r²SCAN+rVV10 run on amorphous SiO2 with 4.1 OH per nm², reaction O-H* + SiMe2(tBu)(NMe2) → O-SiMe2(tBu)* + HNMe2 (SiMe2(tBu)(NMe2) = (tert-butyl)(dimethylamino)dimethylsilane), 1.45 nm² cell (remark: this method missed its lab check on barriers; a lower path may exist; one patch of a glass that a learned potential made; the slab has a lower form) finished: activation energy Ea referenced to the adsorbed state = 0.76 eV, TS energy relative to separated reactants = -0.30 eV
ωB97M-V//PBE0-D3(BJ) run on gas-phase reaction [HfPh4]2 → 2 HfPh4 (remark: not checked against measurements) finished: dissociation enthalpy at 298 K = 98.3 kJ mol⁻¹, reaction Gibbs energy, ΔrG, at T = 298 K and p = 1 bar = 18 kJ mol⁻¹, reaction Gibbs energy, ΔrG, at T = 500 K and p = 1 bar = -36 kJ mol⁻¹, reaction Gibbs energy, ΔrG, at T = 700 K and p = 1 bar = -89 kJ mol⁻¹
TASK on r²SCAN geometries run on heavily phosphorus-doped 4H-SiC (P6_3mc) with 1.56% silicon-site substitution (7.6×10²⁰ cm⁻³), charge-neutral periodic doping, quasicubic site bonded to 4 carbon atoms, cell fixed to the undoped r2SCAN lattice, dopant site symmetry 3m, no spin-orbit interaction (remark: not checked against measurements; another form is close in energy, and other methods may prefer it) finished: dopant-induced VB edge shift (host-core reference) = -0.023 eV, valence-band-edge spectral weight after doping = 98 %, phosphorus character of the valence band edge = 0.3 %, energy shift of the bottom of the conduction band on doping, with the cores of the host atoms lined up = -0.059 eV, Bloch spectral weight of the CB edge = 97 %, P share of the CB edge = 2.8 %
r²SCAN run on P substituting for Al at the Σ7 (321)[-111] symmetric tilt grain boundary in CsCl-type RuAl, one solute atom per 1.00 nm² (remark: not checked against measurements; the host has moments that may be an artifact) finished: solute-induced change in the work of separation per solute atom in the Rice-Wang model, lowest-energy site on either fracture surface (negative = embrittling) = -0.28 eV, change in ideal work of separation per area, solute in its most stable free-surface site on either side = -0.04 J/m², free-surface segregation energy ΔE_seg^FS in RuAl, relative to the solute on a substitutional bulk site, for the most stable site on either fracture surface (negative = segregation favored) = -0.86 eV
PBE0-D3(BJ)/SMD//B3LYP-D4 with 12 explicit outer waters run on reaction [Ge(OH)6]²⁻ + H2O2 ⇌ [Ge(HO2)(OH)5]²⁻ + H2O in aqueous solution, ligand, in any protonation state: peroxide (remark: not checked against measurements, and ωB97M-V/SMD's mean absolute error on binding constants is 1.8 log units) finished: common logarithm of the reaction equilibrium constant at 25 °C = 3.5
r²SCAN+rVV10 run on bare Ru(0001), MoCl5 adsorbed on a full inhibitor layer of ethanol (bound by EtOH → C2H5O* + ½ H2; 5.7 per nm²), 1.57 nm² cell (remark: it binds more strongly between the inhibitors; the adsorbed precursor is ionized, so this holds only at about one per cell) finished: d_min(Cl_molecule–H_inhibitor) = 2.74 Å, Δz of the precursor's Mo from the undisturbed layer's top heavy atom, positive above it = 2.3 Å, adsorbate net charge from Bader analysis = -0.78 e
r²SCAN run on Rh5B4 (P63/mmc), structure optimized with r2SCAN finished: Fermi velocity averaged over the Fermi surface = 4.39 ×10⁵ m/s
HSE run on diamond cubic Si (Fd-3m), Ge on Si's site next to Zn on Si's site, charge +1, spin 3/2, about C3v symmetry, nucleus: Si with 4 Si at 2.36 Å, 5.95 Å from the atom with the most spin, mean of 6 alike (remark: the ground state is unsure; probably depends on the cell's size; sensitive to the k-mesh; the isotropic part lacks core polarization) finished: ²⁹Si principal hyperfine coupling constant (smallest in magnitude) = -0.91 MHz, ²⁹Si principal hyperfine coupling constant (intermediate in magnitude) = -0.93 MHz, ²⁹Si HF tensor principal value Aii (largest in magnitude) = -5.78 MHz
harmonic transition-state theory on r²SCAN+rVV10//rev-vdW-DF2 run on CH* → C* + H* on Al/Sc-terminated Al3Sc(111) (remark: the same calculation in rev-vdW-DF2 missed its lab check on barriers) finished: log10 k_fwd (s⁻¹) at 200 °C = -2.1, log10 k_fwd (s⁻¹) at 300 °C = 0.6, log10 k_fwd (s⁻¹) at 400 °C = 2.5
LAK on r²SCAN geometries run on a-In–Ga–Zn–O with cation ratio In:Ga:Zn = 2:1:1, Ga atom (bonded to 4 O; 2.82 Å from the defect) at interstitial H (charge +1; as a hydroxyl; nearest metals Zn at 2.3 Å, Zn at 2.3 Å, In at 2.6 Å, Ga at 2.8 Å and In at 3.0 Å) (remark: such values missed their lab check; a learned potential made the glass) finished: ⁷¹Ga NMR quadrupolar coupling parameter C_Q = -7.2 MHz
r²SCAN+rVV10 run on wurtzite-type AlN with calcium substituted on 4.17% and hafnium on 4.17% of the cation sites, zero stress, single Al44Ca2Hf2N48 SQS, homogeneous polarization switching via the nonpolar h-BN-like phase finished: V/N_cation at the transition state = 20.43 Å3, c/a (TS) = 1.295, calculated band-gap energy (at the transition state) = 3.23 eV
r²SCAN+rVV10 run on a shorted capacitor of tetragonal (P4mm) BaTiO3 (001) between Pt(001) electrodes, 17 cation planes thick, ending in BaO, fcc Pt strained to fit the film, abrupt single-domain model, planes counted from the interface that the polarization points away from (remark: not checked against measurements) finished: average atoms-in-molecules (AIM) charge per cation in cation layer 13 = 1.56 e, average atoms-in-molecules (AIM) charge per cation in cation layer 14 = 2.28 e, average atoms-in-molecules (AIM) charge per cation in cation layer 15 = 1.57 e, average atoms-in-molecules (AIM) charge per cation in cation layer 16 = 2.27 e, average atoms-in-molecules (AIM) charge per cation in cation layer 17 = 1.54 e